{"formula": "initially bare NiAl(110), after adsorbing 13.0 N per nm²", "case": "0.92 nm² cell", "xc": "r²SCAN+rVV10", "remark": "a rebuilt layer, which a real surface needn't reach; from a provisional projection", "initial-state average ICOHP of the back bonds to Ni left unbroken, for surface Al that gains 3 added N neighbors [eV]": -1.32, "final-state average ICOHP of the unbroken back bonds to Ni of surface Al atoms having 3 added N neighbors [eV]": -0.81}
{"formula": "initially bare Ni(111), after adsorbing 14.4 H per nm²", "case": "0.62 nm² cell", "xc": "r²SCAN+rVV10", "remark": "from a provisional projection", "⟨ICOHP⟩ of intact Ni–Ni back bonds, before modification, surface Ni sites taking up 2 added H [eV]": -1.09, "post-modification mean ICOHP of surviving Ni-Ni back bonds at surface Ni bonded to 2 added H [eV]": -0.94}